DFT results

Crystal  Symmetry  Case  Method  Remark  Result
single-layer MoS2 with an amorphous HfO2 overlayer  -  Hf atom (bonded to 6 O at 1.96 to 2.30 Å; 1.9 Å from the defect's centre; 2.2 Å into the amorphous HfO2 from the interface) at an O vacancy (charge +2; 1.1 Å into the amorphous HfO2 from the interface) in a stack  r2SCAN ΔSCF on HSE06+D3(BJ) geometries  atoms' shifts narrowly missed their lab check; one small model of the interface; the defect has rebonded away from its first site; the frozen core made Hf's shifts 21% too large in test molecules  core-level Hf 4f binding-energy shift (relative to the mean line inside the amorphous HfO2 without the defect) 0.69 eV
a-HfO2/a-In3GaZn2O8 stack  -  Hf atom (bonded to 7 O at 2.05 to 2.52 Å; 4.7 Å from the defect's centre; 0.7 Å into the amorphous HfO2 from the interface) at an O vacancy with added H (charge +3; 1.1 Å into the amorphous In3GaZn2O8 from the interface) in a stack  PBEsol ΔSCF on HSE06 geometries  atoms' shifts narrowly missed their lab check; one small model of the interface; includes a wider rearrangement of the stack; atoms move off their sites; the passivant doesn't stay bonded at the defect; the frozen core made Hf's shifts 21% too large in test molecules  core-level Hf 4f binding-energy shift (relative to the mean line inside the amorphous HfO2 without the defect) 0.65 eV; initial-state part of the Hf 4f shift (relative to the mean line inside the amorphous HfO2 without the defect) 0.71 eV; final-state (screening) part of the Hf 4f shift (relative to the mean line inside the amorphous HfO2 without the defect) -0.06 eV
TaN(001)/monoclinic HfO2(001)/TaN(001)  -  Hf atom (bonded to 1 H at 1.97 Å and 5 O at 1.99 to 2.26 Å; bonded to the added H; 3.2 Å into the monoclinic HfO2(001) from the electrode's outer plane) at interstitial H (1.8 Å into the monoclinic HfO2(001) from the electrode's outer plane) in a stack  LAK ΔSCF on r2SCAN geometries  atoms' shifts narrowly missed their lab check; one small model of the interface; the stack has a lower, rebuilt form; without the defect, a final state screened by an electron from the metal, up to 1 eV under the poorly screened one; a final state screened by an electron from the metal, up to 1 eV under the poorly screened one; the frozen core made Hf's shifts 21% too large in test molecules  core-level Hf 4f binding-energy shift (relative to the same atom without the defect) 0.24 eV
a-HfO2/a-InGaZnO4 stack  -  Hf atom (bonded to 5 O at 1.98 to 2.17 Å and 1 F at 2.72 Å; bonded to the added F; 0.9 Å into the amorphous HfO2 from the interface) at an O vacancy with added F (charge +1; 0.9 Å into the amorphous InGaZnO4 from the interface) in a stack  r2SCAN ΔSCF on HSE06 geometries  atoms' shifts narrowly missed their lab check; one small model of the interface; includes a wider rearrangement of the stack; the frozen core made Hf's shifts 21% too large in test molecules  core-level Hf 4f binding-energy shift (relative to the same atom without the defect) -0.30 eV
single-layer WS2 with an amorphous HfO2 overlayer  -  Hf atom (bonded to 6 O at 2.02 to 2.46 Å; 2.1 Å from the defect's centre; 2.0 Å into the amorphous HfO2 from the interface) at an O dangling bond (backed by one Hf) (charge -1; 2.0 Å into the amorphous HfO2 from the interface) in a stack  PBEsol ΔSCF on HSE06+D3(BJ) geometries  atoms' shifts narrowly missed their lab check; one small model of the interface; the frozen core made Hf's shifts 21% too large in test molecules  core-level Hf 4f binding-energy shift (relative to the mean line inside the amorphous HfO2 without the defect) -0.35 eV; initial-state part of the Hf 4f shift (relative to the mean line inside the amorphous HfO2 without the defect) -0.33 eV; final-state (screening) part of the Hf 4f shift (relative to the mean line inside the amorphous HfO2 without the defect) -0.02 eV
TiN(111)/monoclinic HfO2(001)/TiN(111) capacitor  -  Hf atom (bonded to 5 O at 2.05 to 2.22 Å; 2.1 Å from the defect's centre; 2.8 Å into the monoclinic HfO2(001) from the electrode's outer plane) at an O vacancy (4.5 Å into the monoclinic HfO2(001) from the electrode's outer plane) in a stack  r2SCAN ΔSCF  atoms' shifts narrowly missed their lab check; one small model of the interface; without the defect, a final state screened by an electron from the metal, up to 1 eV under the poorly screened one; a final state screened by an electron from the metal, up to 1 eV under the poorly screened one; the frozen core made Hf's shifts 21% too large in test molecules  core-level Hf 4f binding-energy shift (relative to the same atom without the defect) -0.41 eV
m-HfO2(001)/a-SiO2 heterostructure  -  Hf atom (bonded to 6 O at 1.95 to 2.33 Å; 2.2 Å from the defect's centre; 1.1 Å into the monoclinic HfO2 from the interface) at an O vacancy (charge +1; spin moment 1 μB; 0.8 Å into the monoclinic HfO2 from the interface) in a stack  PBEsol ΔSCF on HSE06 geometries  atoms' shifts narrowly missed their lab check; one small model of the interface; the mean of any spin-split line; includes a move of the unpaired electrons, which photoemission may not show; the frozen core made Hf's shifts 21% too large in test molecules  core-level Hf 4f binding-energy shift (relative to the same atom without the defect) 0.20 eV
monoclinic hafnia  No. 14  lanthanum-fluorine pair (LaHf–FO), charge -2, on the O site with 3 Hf at 2.04 to 2.14 Å, atom: Hf with 1 F at 2.07 Å and 6 O at 2.11 to 2.29 Å, 2.1 Å from the defect  HSE06 ΔSCF on r2SCAN geometries  such values missed their lab check, which had only other elements; the frozen core may make Hf's shifts 10 to 20% too large  core-level Hf 4f binding-energy shift (relative to the perfect crystal) -1.49 eV
(100)-oriented orthorhombic Hf0.5Zr0.5O2 on amorphous SiO2  -  Hf atom (bonded to 6 O at 2.03 to 2.22 Å; 2.1 Å from the defect's centre; 6.4 Å into the orthorhombic Hf0.5Zr0.5O2 from the interface) at an O vacancy (charge 0; 5.9 Å into the orthorhombic Hf0.5Zr0.5O2 from the interface) in a stack  r2SCAN ΔSCF on HSE06 geometries  atoms' shifts narrowly missed their lab check; one small model of the interface; the alloy is an ordered stand-in; the frozen core made Hf's shifts 21% too large in test molecules  core-level Hf 4f binding-energy shift (relative to the same atom without the defect) -0.65 eV
HfO2/SiO2/Si(001)  -  Hf atom (bonded to 5 O at 1.98 to 2.25 Å; 2.0 Å from the defect's centre; 2.7 Å into the amorphous HfO2 from the SiO2/HfO2 interface nearest the channel's upper face) at an O vacancy (charge 0; 3.5 Å into the amorphous HfO2 from the SiO2/HfO2 interface nearest the channel's upper face) in a stack  r2SCAN ΔSCF on HSE06 geometries  atoms' shifts narrowly missed their lab check; one small model of the interface; without the defect, a final state kept from drawing electrons into an empty level; a final state kept from drawing electrons into an empty level; the frozen core made Hf's shifts 21% too large in test molecules  core-level Hf 4f binding-energy shift (relative to the same atom without the defect) -0.71 eV
alpha-aluminum oxide  -  hafnium-gallium pair (HfAl–GaAl), charge -1, atom: Hf with 6 O at 2.03 to 2.17 Å and 1 Ga at 2.52 Å, part of the defect  PBEsol ΔSCF on r2SCAN geometries  such values missed their lab check, which had only other elements; the frozen core may make Hf's shifts 10 to 20% too large  core-level Hf 4f binding-energy shift (relative to Hf on Al's site at charge +1) -2.69 eV